| formula | symmetry | system | functional | result |
|---|---|---|---|---|
| ReN2H | R3m | - | r2SCAN+rVV10 | volume 9 Å³/atom |
| Cd₂HgO₅Si | P4/nmm, #129 | Na_Cd center | r2SCAN, against HSE06's band edges | defect's acceptor level, above the valence-band top 0.68 eV; defect's deepest level, from the nearer band edge 0.68 eV |
| Ba₄SrH₄(CN₂)₃ | P4/mbm, #127 | - | HSEsol | calculated band gap 3.1 eV |
| Ag₂F₆Sn | P3̄1m, #162 | - | r2SCAN+rVV10 | formation energy -2.1 eV/atom |